Computed values

HfNb2TiC4 (space group C2/m) / SevenNet-l3i5 (machine-learned potential) (remark: without LO-TO splitting) / highest-frequency Γ mode without LO–TO splitting: 709 1/cm
SrTiO3 (space group P4mm), neutral O-site vacancy (4-fold site), 40 atoms/cell / DFT (PBE) / theoretical maximum gap around the Fermi energy: 2.093 eV / theoretical electronic gap between occupied and empty levels: 0.000 eV [experiment: undoped SrTiO3 (cubic perovskite, Pm-3m): band gap = 3.1 eV]
Sn2GeSeTe2 (space group P3m1) / DFT (PBE) / average volume per atom: 29.7 Å³ per atom
(010) TaTiO4 surface (space group Cmmm), 13.6 Å thick layer / vdW-DF-C09 / near-Fermi-level density of states (DOS, window half-width ≈ 0.2 eV): 0.432 states/eV per atom / spin polarisation in the vicinity of the Fermi level: 63.30 % / largest on-site spin moment: 0.562 Bohr magnetons
SrCu2O3 (space group Cmmm), N substitutional on O (3-fold site), 16.7% N doping / DFT-LDA (remark: doubtful) / near-Fermi-level density of states (DOS, window half-width ≈ 0.4 eV): 0.352 states/eV per atom
HfTi2N3 (space group P-3m1), Sn substitutional on Ti, sublattice concentration 1/8 / DFT (PBEsol) / energy of substitution: 6.82 eV
LaPtSi3 (space group Fmm2) / DFT (PBE) / lattice parameter along the a axis: 6.191 Å / cell length b: 6.183 Å / unit cell dimension c: 9.676 Å / density: 7.500 g/cm³ / average nearest-neighbor distance: 2.588 Å / average nearest-neighbor distance around La (CN = 17): 3.303 Å
(010) GeSi2N4 surface (space group P2_1/m), 7.4 Å thick layer / DFT (PBEsol) / surface energy: 2.62 J/m2
Ge2SeTe (space group Cm), neutral antisite Se on the Te sublattice (site 1 of 3), 36-atom host supercell, chemical potentials taken from the elemental phases / PET-OMAD-S (machine-learned potential) / formation energy E_f: -0.29 eV
NbW2MoSe8 (space group Pmm2), Sb substitutional on Se (next to 2 Nb and 1 W), 6.25% Sb doping / r2SCAN+D3(BJ) (remark: doubtful: the average over energy may be far from the value at the Fermi level itself, and can even change the other way) / near-Fermi-level density of states (DOS, window half-width ≈ 0.4 eV): 0.258 states/eV per atom
(11-20) MgCd2ZnS4 surface (space group P3m1), 8.0 Å thick layer / DFT (PBEsol) / surface energy: 0.41 J/m2
WMo3S8 (space group P-6m2), Re substitutional on Mo (site 1 of 2), 11.1% Re doping / DFT (PBEsol) (remark: doubtful) / total spin magnetic moment of the cell: 0.383 Bohr magnetons / largest on-site spin moment: 0.157 Bohr magnetons
(110) B1 MgO surface, 14.9 Å thick layer / DFT-LDA (remark: doubtful: it includes the strain energy of another functional's geometry) / surface energy: 2.53 J/m2 [experiment: MgO (Fm-3m): mean surface energy = 1.15 J/m² (surface enthalpy, heat of solution)]
WGe2 (space group Immm), Ti substitutional on W, doped at 1 in 9, biaxially strained by +0.8% in the (100) plane / DFT (PBE) / energy of substitution: -1.41 eV
GaAl5AsP5 (space group Cm) / DFT-LDA (remark: doubtful: it includes the strain energy of another functional's geometry) / mixing enthalpy with respect to C2/m GaAl5As6 and C2/m GaAl5P6: 5.631 meV/atom
(100) B27 TiSi surface, 13.1 Å thick layer / DFT (PBE) / electron work function: 2.95 eV
Mg2Zn4Se3Te3 (space group P3m1), neutral Mg-site vacancy (next to 3 Se and 1 Te), 36 atoms/cell / DFT (PBEsol) (remark: doubtful: the moment doesn't fit the electron count, so bands are partly filled on this k-mesh) / theoretical maximum gap around the Fermi energy: 0.473 eV / theoretical electronic gap between occupied and empty levels: 0.000 eV
sillimanite (Al2SiO5), Cd substitutional on Al (4-fold site), sublattice concentration 1/8 / DFT (PBEsol) / lattice parameter along the a axis: 7.637 Å / cell length b: 5.848 Å / unit cell dimension c: 7.678 Å / mean distance between the dopant and its 4 nearest neighbours: 2.086 Å / change in average atomic volume: 2.387 %
SrAgNiAs2 (space group I-4m2), neutral As-site vacancy, (001) biaxial strain ε = +2%, 25-atom cell, relative to the pure elements / DFT (PBEsol) / formation energy E_f: 0.54 eV
Cr2GaC MAX phase (space group P63/mmc), (11-20) surface, 5.7 Å film / PET-MAD-S 1.6 (machine-learned potential) / surface energy: 2.56 J/m2
TaTeF2 (space group P4/mmm), neutral Ta-site vacancy, 32 atoms/cell / DFT (PBEsol) / near-Fermi-level density of states (DOS, window half-width ≈ 0.4 eV): 0.459 states/eV per atom
Y3In2Al3N8 (space group Cm) / DFT (PBEsol) / electron band mass: 0.47 m0
GeSb2Se4 (space group R3m), isolated sheet, 2 layers thick / r2SCAN+rVV10 / cleavage energy Ecl: 0.37 J/m2
SnGe4Si7 (space group P1), As substituting for Ge (site 1 of 4), 1 in 8 / DFT (PBE) (remark: doubtful) / energy of substitution: 0.13 eV